DFT results

Within PBEsol on HSE06 geometries, the magnesium-hydrogen pair (Mg_Al–Hᵢ) in θ-Al₂O₃ (charge +1, spin 1/2, on the Al site with 6 O at a mean 1.93 Å, about C1 symmetry, nucleus: Al with 4 O at 1.73 to 1.83 Å, 1.83 Å from the atom with the most spin) (remark: HSE06, which gave the structure, may spread the hole too far; the isotropic part lacks core polarization) is found to have an isotropic ²⁷Al hyperfine coupling a of -14.1 MHz and an axial ²⁷Al hyperfine coupling b (A∥ = a + 2b) of 0.64 MHz.
The beryllium-vacancy pair (Be_Al–V_N) in wurtzite AlN in P6₃mc (charge -1, spin 1/2, about Cs symmetry, nucleus: Al with 4 N at 1.86 to 1.91 Å, 5.86 Å from the atom with the most spin, mean of 2 alike) was studied in PBEsol on HSE06 geometries (remark: the isotropic part lacks core polarization), where its isotropic ²⁷Al hyperfine coupling a equals 15.7 MHz and its axial ²⁷Al hyperfine coupling b (A∥ = a + 2b) equals 1.43 MHz.